RPA@PBEsol//r²SCAN+rVV10 gives TMIn on the bare TiN(100) surface (molecular adsorbate, areal density 0.86 nm⁻²) (remark: not checked against measurements) an adsorbate binding energy Eb (more negative = stronger binding) of -1.19 eV.